Computed values

Formula, Space group, Method, Result, observed
AuKS, "Pnma, #62", r2SCAN+rVV10, ρ_calc 5.06 g/cm^3; signed distance to the hull of all other phases (positive above) 25 meV/atom; atomisation energy per atom 3.42 eV/atom, -
W2Ti3O12, "Pbcn, #60", DFT (r2SCAN), ρ_calc 4.18 g/cm^3; signed distance to the hull of all other phases (positive above) 106 meV/atom; atomisation energy per atom 6.51 eV/atom, -
Ga2Ni3Ge, "P-6m2, #187", DFT (r2SCAN), ρ_calc 7.77 g/cm^3; atomisation energy per atom 4.29 eV/atom; density of states at the Fermi energy 0.498 per eV per atom, -
Sn5Zr3O16, "Cmmm, #65", DFT (r2SCAN), ρ_calc 6.26 g/cm^3; signed distance to the hull of all other phases (positive above) 31 meV/atom; atomisation energy per atom 5.82 eV/atom, -
CsGeTe2, "P21/c, #14", r2SCAN+rVV10, ρ_calc 4.56 g/cm^3; signed distance to the hull of all other phases (positive above) 20 meV/atom; atomisation energy per atom 3.08 eV/atom, -
Ga3Li, "P42/mnm, #136", DFT (r2SCAN), ρ_calc 5.14 g/cm^3; signed distance to the hull of all other phases (positive above) 306 meV/atom; atomisation energy per atom 2.47 eV/atom; density of states at the Fermi energy 0.33 per eV per atom, -
Ge2SiAs, "R-3, #148", r2SCAN+D4, ρ_calc 4.59 g/cm^3; signed distance to the hull of all other phases (positive above) 62 meV/atom, -
Cs4HgCdSn2, P-1, r2SCAN+rVV10, ρ_calc 4.73 g/cm^3; signed distance to the hull of all other phases (positive above) 61 meV/atom; atomisation energy per atom 1.79 eV/atom, -
AlGaSb2, "P-4m2, #115", r2SCAN+rVV10, ρ_calc 4.90 g/cm^3; signed distance to the hull of all other phases (positive above) 4 meV/atom; atomisation energy per atom 3.31 eV/atom, -
Ti3SiC3, P63mc, DFT (r2SCAN), ρ_calc 4.43 g/cm^3; atomisation energy per atom 6.69 eV/atom; density of states at the Fermi energy 0.367 per eV per atom, -
GePo7O16, "C2/c, #15", DFT (r2SCAN), ρ_calc 8.84 g/cm^3; signed distance to the hull of all other phases (positive above) 44 meV/atom; atomisation energy per atom 3.83 eV/atom, -
Bi8Cd4Mg4Li7Na, "I-4m2, #119", r2SCAN+rVV10, ρ_calc 6.00 g/cm^3; signed distance to the hull of all other phases (positive above) 15 meV/atom, -
Ni9Mg2Ge8, "P-31m, #162", DFT (r2SCAN), ρ_calc 7.59 g/cm^3; atomisation energy per atom 4.28 eV/atom; density of states at the Fermi energy 0.282 per eV per atom, -
MnMgGe2O6, "R3, #146", r2SCAN+U, ρ_calc 5.28 g/cm^3; signed distance to the hull of all other phases (positive above) 17 meV/atom, -
beta-gallium oxyhydroxide, -, DFT (r2SCAN), ρ_calc 5.39 g/cm^3; atomisation energy per atom 4.39 eV/atom, "GaO(OH) (orthorhombic, Pnma): density 5.23 g/cm³ (298 K)"
Sb2Se3 (antimony triselenide), "P-3m1, #164", r2SCAN+rVV10, ρ_calc 5.77 g/cm^3; signed distance to the hull of all other phases (positive above) 22 meV/atom; atomisation energy per atom 3.01 eV/atom, "Sb2Se3 (Pnma): cohesive energy 2.82 eV per atom (heats of formation); Sb2Se3 (orthorhombic, Pnma): density 5.81 g/cm³"
Ti2WC3, P-3m1, DFT (r2SCAN), ρ_calc 8.59 g/cm^3; signed distance to the hull of all other phases (positive above) 74 meV/atom; atomisation energy per atom 7.37 eV/atom; density of states at the Fermi energy 0.27 per eV per atom, -
O2SbF6, "C2/m, #12", r2SCAN+rVV10, ρ_calc 3.26 g/cm^3; signed distance to the hull of all other phases (positive above) 42 meV/atom; atomisation energy per atom 3.25 eV/atom, -
TlCdO2, P4/mmm, DFT (r2SCAN), ρ_calc 9.92 g/cm^3; signed distance to the hull of all other phases (positive above) 157 meV/atom; atomisation energy per atom 3.06 eV/atom; density of states at the Fermi energy 0.21 per eV per atom, -
GeSbSe, "P-3m1, #164", rev-vdW-DF2, ρ_calc 5.66 g/cm^3; signed distance to the hull of all other phases (positive above) 62 meV/atom; density of states at the Fermi energy 0.10 per eV per atom, -
Ti2Hf2Sc3Ge2N10, "P-3m1, #164", r2SCAN+rVV10, ρ_calc 6.87 g/cm^3; atomisation energy per atom 6.47 eV/atom; density of states at the Fermi energy 0.20 per eV per atom, -
Ru3ScB, "Pm-3m, #221", DFT (r2SCAN), ρ_calc 8.66 g/cm^3; signed distance to the hull of all other phases (positive above) 166 meV/atom; atomisation energy per atom 6.15 eV/atom; density of states at the Fermi energy 1.36 per eV per atom, -
Cd2Ni3TeO8, P4332, r2SCAN+U, ρ_calc 6.45 g/cm^3; signed distance to the hull of all other phases (positive above) 14 meV/atom, -
Al2SbAs, I-42d, r2SCAN+rVV10, ρ_calc 4.04 g/cm^3; signed distance to the hull of all other phases (positive above) 18 meV/atom; atomisation energy per atom 3.74 eV/atom, -